[PBEsol] monoclinic strontium metatantalate in C2/m, No. 12: heat of formation = -3.0 eV atom⁻¹
[HLE16] trigonal Ge2Bi2S5 in P-3m1, No. 164 (remark: doubtful): reciprocal of the direction-averaged inverse hole effective mass = 0.612 m_0
[optB88-vdW] tetragonal ScTa2Ru3 in P4/mmm, No. 123 (remark: doubtful: it includes the strain energy of another functional's geometry): heat of formation = -0.5 eV atom⁻¹
[PBEsol] tetragonal MgAu2GeO4 in I-4, No. 82, on the lattice of MgAg2GeO4: calculated band gap = 0.0 eV
[r2SCAN] cubic ordered Ni2Sn0.5Si0.5O4 in F-43m, No. 216, at 2 GPa: V/N = 10 Å³ per atom
[HSE06] rhombohedral Y6CoO12 in R-3, No. 148 (remark: doubtful: the run may have ended in a false, metastable or unconverged electronic or spin state): calculated band gap = 0.0 eV
[PBEsol] tetragonal LiMg2NS in P4/mmm, No. 123: second-order elastic constant C13 = 35.63 GPa, second-order elastic constant C33 = 146.6 GPa, second-order elastic constant C44 = 61.23 GPa, median optical transition energy = 5.698 eV, Hill-averaged Poisson ratio = 0.185, isotropic aggregate VP = 8.410 km s⁻¹
[PBEsol] trigonal InAl5As4P2 in P3m1, No. 156: wavenumber of the lowest-lying optical phonon at the Brillouin zone centre (negative if imaginary) = 40.31 cm-1, Tr(κL)/3 at 300 K = 29.27 W m⁻¹ K⁻¹, lattice contribution to the thermal conductivity normal to the c axis at 300 K = 34.92 W m⁻¹ K⁻¹, Tr(κL)/3 at 300 K with zero isotopic mass variance = 29.30 W m⁻¹ K⁻¹